DFT results

Compound  Space group  Method  Incompressibility [GPa]
hexagonal Be2HoNi3  P6/mmm, no. 191  r²SCAN  149
AlZr3N2  P63/mmc  r²SCAN  177
orthorhombic Al2N4Sr3  Pnna, no. 52  r²SCAN  94
cubic AsMnNi6  Fm-3m, no. 225  r²SCAN  190
hexagonal ErInRh  P-62m, no. 189  r²SCAN  111
rhombohedral CuMg4Pd3  R-3m, no. 166  r²SCAN  96
1T-Se2Ti  -  r²SCAN  27
triclinic Fe38O39  P-1, no. 2  r²SCAN+U  171
cubic O4Tl3  Fd-3m, no. 227  r²SCAN  110
Sn2Te2Se  R-3m  r²SCAN+rVV10  34
cubic Cu6NbSe8Ta  F-43m, no. 216  r²SCAN  38
hexagonal Ba3CrN3  P63/m, no. 176  r²SCAN  34
Na2Ti6O13  C2/m  r²SCAN  129
trigonal Bi2Sr2Te5  P-3m1, no. 164  r²SCAN  24
tetragonal Al2Au2Sr  P4/nmm, no. 129  r²SCAN  82
tetragonal Ga2GeTe  I-42d, no. 122  PBEsol  52
monoclinic AlAu  P21/m, no. 11  PBEsol  120
rhombohedral Li2Si2SrZn2  R-3m, no. 166  PBEsol  49
TaNbSe3  P21/m  r²SCAN+rVV10  81
hexagonal Cu3H2Sn3Zr3  P-62m, no. 189  r²SCAN  122
monoclinic C2H5N3S2  P21/c, no. 14  r²SCAN+rVV10  13
rhombohedral GaInO4Zn  R3m, no. 160  r²SCAN+rVV10  185
hexagonal Al3PdTa2  P63/mmc, no. 194  PBEsol  180
monoclinic Fe3Ir8  C2/m, no. 12  r²SCAN  303
tetragonal MoNiO6Sr2  I4/m, no. 87  r²SCAN+U  152
hexagonal LaNbSi3  P63/mmc, no. 194  r²SCAN  120
LiLuO2  I41/amd  r²SCAN  112
cubic InN4Nb3  Pm-3m, no. 221  PBEsol  276
trigonal CaMg2N2  P-3m1, no. 164  r²SCAN+rVV10  113
tetragonal B2Co2Y  I4/mmm, no. 139  r²SCAN+rVV10  158
CsV3O8  P21/m  r²SCAN+rVV10  39
cubic perovskite BaNbO3  Pm-3m, no. 221  r²SCAN+rVV10  190